Sc2Se2Te (R3m), sheet, 2 layers by DFT (LDA) (remark: doubtful) → electron affinity 5.5 eV
B2NP (R3m), (11-20) surface, 10.1 Å film by DFT-r2SCAN → electron affinity 4.7 eV
ordered Ge0.25Si0.75 (Pmma), neutral vacant Ge site, Si-rich case, periodic cell with 32 atoms by DFT-PBEsol → formation energy 3.4 eV
C54 TiSi2 (Fddd) by rev-vdW-DF2 → density of states within about 0.4 eV of the Fermi level 0.361 states/eV per atom
B12AsP (R3m) by DFT-PBEsol → mean electron effective mass 0.36 electron masses
WMoSe4 (P-6m2), N substituting for Se (next to 3 W), 1 in 16 by PBE+D3(BJ) (remark: doubtful) → net spin moment of the cell 0.069 μB, largest spin moment on one atom 0.011 μB
In6PAs5 (P3m1), Se on the As site (site 2 of 5), 1 of 20 replaced by MACE-MPA-0 (machine-learned potential) → substitution energy -0.2 eV
ZrSiO4(100) surface (I41/amd), 9.9 Å thick film by DFT-PBEsol → electron affinity 3.2 eV
ordered Sc0.8In0.2N (Immm), Hf on the Sc site (site 2 of 2), dopant: Hf, 25% by rev-vdW-DF2 → theoretical widest gap near the Fermi level 0.518 eV, theoretical gap between filled and empty levels 0.000 eV
ordered Rb0.5Na0.5O (Pmmn) by MACE-MPA-0 (machine-learned potential) → formation energy -1.1 eV per atom
ZnCdTe2 (Pm) by HSE06@PBE → theoretical band gap 1.7 eV
InGa2As3 (Cm), neutral Ga-on-In antisite, 30-atom cell, from the pure elements by PET-OMat-S (machine-learned potential) → formation energy -0.2 eV